DFT results

| formula | system | theory | remark | result |
|---|---|---|---|---|
| HCl on the clean, siloxane-closed (0001) surface of α-quartz SiO2 | adsorbed without dissociation, 0.70/nm² | r2SCAN+rVV10 | - | net Bader charge of the adsorbate 0.00 e; adsorption-induced vacuum level shift 0.30 eV |
| CH2CH2OH adsorbed on ethylbenzene-precovered Ru(0001) (1.3 PhEt/nm²) | 1.59 nm² cell, PhEt: ethylbenzene | rev-vdW-DF2 | - | net Bader charge of the adsorbate -0.30 e; ΔΦ (after minus before adsorption) -0.20 eV; top harmonic vibrational frequency of the adsorbed species 3442 cm^-1 |
| MoBr on Si-terminated tetragonal MoSi2(112) with 12.1 preadsorbed O atoms per nm² | surface cell area 1.24 nm² | rev-vdW-DF2 | the surface itself rearranges; the layer rearranges into a higher form than its reference, and a lower one may exist; the layer has a lower arrangement that the search missed; may include a further rebuilding of the surface | net Bader charge of the adsorbate 0.57 e; ΔΦ (after minus before adsorption) 0.23 eV; top harmonic vibrational frequency of the adsorbed species 285 cm^-1 |
| GaMe3 adsorbed on amorphous Al2O3 with 7.2 F per nm² | coverage 0.90 per nm², intact | r2SCAN+rVV10 | one small patch, and a learned potential made the glass; the surface is metastable, as it has a lower form; at best metastable, as a reacted form is lower in r2SCAN+rVV10; a bond of the surface opens | net Bader charge of the adsorbate 0.03 e; adsorption-induced vacuum level shift -0.77 eV |
| Co(CO)2(NO) adsorbed on Co(0001) | - | rev-vdW-DF2 | some starts fell apart, so it may be short-lived | net Bader charge of the adsorbate -0.52 e; Δφ on adsorption at 0.85 nm² per adsorbate 0.33 eV; top harmonic vibrational frequency of the adsorbed species 1845 cm^-1 |
| NH3/Cl/Si0.5Ge0.5(100)-(2×1) with 1 ML Cl, i.e. one Cl per surface dimer atom | adsorbed without dissociation, 0.82/nm² | r2SCAN+rVV10 | one random arrangement of the alloy | net Bader charge of the adsorbate 0.00 e; adsorption-induced vacuum level shift -0.33 eV |
| AlHF adsorbed on the Mo (110) facet | - | rev-vdW-DF2 | some starts fell apart, so it may be short-lived | net Bader charge of the adsorbate 0.02 e; Δφ on adsorption at 1.12 nm² per adsorbate 0.50 eV; top harmonic vibrational frequency of the adsorbed species 1524 cm^-1 |
| SiF2CH3 adsorbed on Ni-terminated δ-Ni2Si(100) (axes b < a < c) | - | rev-vdW-DF2 | - | net Bader charge of the adsorbate 0.05 e; Δφ on adsorption at 1.05 nm² per adsorbate 0.09 eV; top harmonic vibrational frequency of the adsorbed species 3042 cm^-1 |
| Al(C2H5)3F adsorbed on the Al/Rh termination of RhAl(110) | - | rev-vdW-DF2 | a bond is so stretched that an adsorbate may be little more than its pieces | net Bader charge of the adsorbate -0.28 e; Δφ on adsorption at 1.01 nm² per adsorbate -0.77 eV; top harmonic vibrational frequency of the adsorbed species 3006 cm^-1 |
| I adatom on O-precovered, Al-terminated RuAl(100) (20.5 O/nm²) | surface cell area 1.07 nm² | rev-vdW-DF2 | the surface itself rearranges; the layer rearranges into a lower form than its reference; may include a further rebuilding of the surface | net Bader charge of the adsorbate -0.63 e; ΔΦ (after minus before adsorption) -0.16 eV; top harmonic vibrational frequency of the adsorbed species 137 cm^-1 |
| CHC(O)O adsorbed on the Rh (111) facet | - | rev-vdW-DF2 | - | net Bader charge of the adsorbate -0.69 e; Δφ on adsorption at 1.01 nm² per adsorbate 0.91 eV; top harmonic vibrational frequency of the adsorbed species 2851 cm^-1 |
| HCl adsorbed on Si(111), with one Cl on each top Si atom | coverage 0.87 per nm², intact | r2SCAN+rVV10 | - | net Bader charge of the adsorbate -0.01 e; adsorption-induced vacuum level shift 0.36 eV |
| EtOH adsorbed on hydroxylated bixbyite In2O3(111), with 3.4 bridging OH per nm² | coverage 0.56 per nm², intact | r2SCAN+rVV10 | - | net Bader charge of the adsorbate 0.00 e; adsorption-induced vacuum level shift -0.16 eV |
| Zr(NMe2)4 adsorbed on bare NiSi(010), in the setting Pnma, whose b is the shortest axis | adsorbed without dissociation, 0.44/nm² | r2SCAN+rVV10 | partly dissociated, with a bond stretched by over 18%; the thin slab distorts; the surface is metastable, as it has a lower form | net Bader charge of the adsorbate -0.35 e; change in surface work function due to the adsorbate -0.98 eV |
| Ir(acac)(CO)2 adsorbed on Ir(111) precovered with 7.4 O per nm² | 1.61 nm² cell, acac: acetylacetonate | rev-vdW-DF2 | - | net Bader charge of the adsorbate 0.08 e; ΔΦ (after minus before adsorption) -0.87 eV; top harmonic vibrational frequency of the adsorbed species 3119 cm^-1 |
| MoF6 on hydroxylated hexagonal La2O3(0001) at 10.0 OH nm⁻² | adsorbed without dissociation, 0.83/nm² | r2SCAN+rVV10 | one of several forms of this termination; the surface is metastable, as it has a lower form; a bond of the surface opens | net Bader charge of the adsorbate -0.82 e; adsorption-induced vacuum level shift 1.43 eV |
| B_ad on the Al/Ir-terminated (110) facet of IrAl | - | rev-vdW-DF2 | - | net Bader charge of the adsorbate 0.12 e; Δφ on adsorption at 1.02 nm² per adsorbate -0.05 eV; top harmonic vibrational frequency of the adsorbed species 641 cm^-1 |
| B_ad on the Co/Si-terminated (100) facet of CoSi | - | rev-vdW-DF2 | - | net Bader charge of the adsorbate -1.30 e; Δφ on adsorption at 1.17 nm² per adsorbate 0.04 eV; top harmonic vibrational frequency of the adsorbed species 796 cm^-1 |
| W(CO)6 on a distorted clean cubic TaN(100) surface | adsorbed without dissociation, 0.65/nm² | r2SCAN+rVV10 | a lower magnetic state wasn't used; the thin slab distorts; the surface is metastable, as it has a lower form | net Bader charge of the adsorbate -2.51 e; change in surface work function due to the adsorbate 0.90 eV |
| SiH2OC(CH3)(CHC(CH3)(O)) surface species on Pt(111) | - | rev-vdW-DF2 | some starts fell apart, so it may be short-lived | net Bader charge of the adsorbate 0.55 e; Δφ on adsorption at 1.29 nm² per adsorbate -0.99 eV; top harmonic vibrational frequency of the adsorbed species 3057 cm^-1 |
| NO(ads) on surface-fluorinated monoclinic-phase ZrO2(-111) with 18.0 F per 100 Å² | adsorbed without dissociation, 0.75/nm² | r2SCAN+rVV10 | the surface is metastable, as it has a lower form | net Bader charge of the adsorbate 0.07 e; adsorption-induced vacuum level shift -0.27 eV; adsorbate magnetic moment, Hirshfeld spin analysis, magnitude 0.89 Bohr magnetons |
| pyrrole adsorbed on amorphous Si3N4 with 4.3 NH2 and 4.3 NH per nm² | adsorbed without dissociation, 0.86/nm² | r2SCAN+rVV10 | one small patch, and a learned potential made the glass; the surface is metastable, as it has a lower form | net Bader charge of the adsorbate -0.01 e; adsorption-induced vacuum level shift 0.56 eV |
| W(N(CH3)2) adsorbed on W(110) | - | rev-vdW-DF2 | - | net Bader charge of the adsorbate -0.31 e; Δφ on adsorption at 1.14 nm² per adsorbate -0.86 eV; top harmonic vibrational frequency of the adsorbed species 2990 cm^-1 |
| CH3C(CH3)NCHC adsorbed on Si-terminated CoSi2(111) | - | rev-vdW-DF2 | - | net Bader charge of the adsorbate -1.20 e; Δφ on adsorption at 1.12 nm² per adsorbate -1.31 eV; top harmonic vibrational frequency of the adsorbed species 3066 cm^-1 |